DFT results

PET-OMat-S (machine-learned potential) gives the magnesium chromium indium selenide MgCrIn4Se8 (space group R3m) a C44 of 14.55 GPa, a Poisson's ratio ν_H in the Hill approximation of 0.347, a polycrystalline longitudinal sound velocity of 3.693 km/s, a S-wave velocity of the polycrystalline material of 1.787 km/s and a Debye temperature from elastic constants of 200.7 K.
PET-OMat-S (machine-learned potential) predicts that the cadmium lead selenide CdPb4Se5 (space group I4/mmm) (in the CdSn4Se5 lattice) has a C44 of 9.21 GPa, a Poisson's ratio ν_H in the Hill approximation of 0.325, a polycrystalline longitudinal sound velocity of 3.276 km/s, a S-wave velocity of the polycrystalline material of 1.670 km/s and a Debye temperature from elastic constants of 185.5 K.